DFT results

With r²SCAN molecular dynamics, we obtain for the recoil ejection of HfF from the surface of fluorinated monoclinic HfO2(001), with 7.6 bridging F per nm² (kick along the outward normal to the group HfF as a whole with ligands that it shared with its neighbours, which has 4 Hf-O, 1 Hf-F and 1 F-Hf bonds to the surface and whose Hf lies 1.13 Å below the highest atom, 1.06 nm² cell at 0 K, one trajectory after a recoil of 14.26 eV) (remark: may be off, as the trajectory didn't conserve energy well) a HfF kinetic energy perpendicular to the surface at 15.18 fs of 11.84 eV, a HfF kinetic energy perpendicular to the surface at 31.57 fs of 9.03 eV, a HfF kinetic energy perpendicular to the surface at 49.51 fs of 6.86 eV, a HfF kinetic energy perpendicular to the surface at 69.26 fs of 4.47 eV, a HfF kinetic energy perpendicular to the surface at 98.45 fs of 1.97 eV and a HfF kinetic energy perpendicular to the surface at 137.65 fs of 1.58 eV.